First-principles data

compound & space group & functional & result \\
\hline
Zn$_5$BeSe$_2$Te$_4$ & P3m1, trigonal & PET-MAD-S 1.6 (machine-learned potential) & formation energy -0.63 eV per atom \\
Rh10TiGe5 & Pm & PET-OMAD-S (machine-learned potential) & lowest optical phonon at the zone centre (negative if imaginary) 60.78 cm⁻¹ \\